Simulation summary

According to PBE0-D3(BJ)//ωB97X-D3(BJ), the gas-phase dissociation IrCp(CO)(N2) → IrCp(CO) + N2 (remark: not checked against measurements; a ground state's spin is unsure) has an energy required to break the bond at T = 0 K of 1.50 eV.
At the r²SCAN-D4//ωB97X-D3(BJ) level, the dissociation of CrCl₂ into CrCl and Cl in the gas phase (remark: not checked against measurements) shows an energy required to break the bond at T = 0 K of 3.83 eV.
According to B2GP-PLYP-D3(BJ)//ωB97X-D3(BJ), the gas-phase dissociation GeEtCl2 → GeCl2 + C2H5 (remark: not checked against measurements) has an energy required to break the bond at T = 0 K of 1.17 eV.
According to PBE0-D3(BJ)//ωB97X-D3(BJ), the gas-phase dissociation AsH2(NEt2) → AsH2 + NEt2 (remark: not checked against measurements) has an energy required to break the bond at T = 0 K of 2.11 eV.
According to r²SCAN-D4//ωB97X-D3(BJ), the gas-phase dissociation TaCl4(NHMe) → TaCl4 + NHMe (remark: not checked against measurements) has an energy required to break the bond at T = 0 K of 3.36 eV.
According to ωB97M-V//ωB97X-D3(BJ), Zr(NH₂)₄ → Zr(NH₂)₃ + NH₂ (gas phase) (remark: not checked against measurements) has an energy required to break the bond at T = 0 K of 4.27 eV.
According to ωB97M-V//ωB97X-D3(BJ), the gas-phase dissociation TeH(SMe) → TeH + SMe (remark: not checked against measurements) has an energy required to break the bond at T = 0 K of 2.01 eV.
At the B2GP-PLYP-D3(BJ)//ωB97X-D3(BJ) level, the gas-phase dissociation SiMe2(SH) → SiMe(SH) + CH3 (remark: not checked against measurements) shows an energy required to break the bond at T = 0 K of 2.21 eV.